(101)-oriented α-cristobalite SiO2 with a single-silanol surface concentration of 4.9 × 10¹⁴ cm⁻², C atom (in CHO2Ru; bonded to H and 2 O) of the adsorbed product of the step O-Ru(C5H5)* + HCOOH → O-Ru(O2CH)* + CpH (earlier: RuCp2 binds at O-H and loses Cp as CpH), adsorbed at a surface density of 0.61 × 10¹⁴ per cm² by r²SCAN on r²SCAN+rVV10 geometries (remark: the product may have lower forms) -> ground-state q_Bader(C) 1.61 e, local spin magnetic moment on C in the ground state 0.00 μB
amorphous HfO2 surface with F at an areal density of 6.7 atoms/nm², C atom (in CHO2; bonded to H and 2 O) of reacted HCOOH (split into CHO2 (on Hf) and H (on O)), adsorbed at a surface density of 0.84 × 10¹⁴ per cm² by r²SCAN on r²SCAN+rVV10 geometries (remark: one small patch, and a learned potential made the glass; the surface is metastable, as it has a lower form; other products may be lower) -> ground-state q_Bader(C) 1.67 e
4H-SiC (space group P63mc), C on Si's site next to Ge on Si's site, 4H polytype, charge 0, on the Si site with 4 C at 1.89 to 1.90 Å and the Si site with 4 C at 1.88 to 1.89 Å by r²SCAN -> QTAIM charge of a single C atom 1.0 Å away from the defect centre -1.72 e, QTAIM charge of a single C atom 1.5 Å away from the defect centre 0.10 e, QTAIM charge of a single C atom 2.2 Å away from the defect centre -2.48 e, mean QTAIM charge q(C) of 2 atoms 2.3 Å from the centre of the defect -2.03 e, mean QTAIM charge q(Si) of 2 atoms 2.6 Å from the centre of the defect 2.74 e, 2-atom average QTAIM charge for the lower-valued of 2 kinds of C site 3.1 Å from the defect centre -2.47 e
bare (100) face of TiN, C atom (bonded to 3 F, and to Ti of the surface) of intact adsorbed CF3, adsorbed at a surface density of 0.86 × 10¹⁴ per cm² by r²SCAN on r²SCAN+rVV10 geometries -> ground-state q_Bader(C) 1.31 e, Bader charge on C in the core-hole state, including the charge of the hole 0.68 e, screening electrons gained by the adsorbate with the core hole (Bader count, which overstates charge transfer) 0.72